{"compound": "AlZr4N3", "space_group": "P6_3/mmc", "method": "r2SCAN", "V/N [A^3/atom]": 14}
{"compound": "Fe2Ir", "space_group": "I4/mmm", "system": "(101) slab", "method": "r2SCAN", "work function [eV]": 4.2}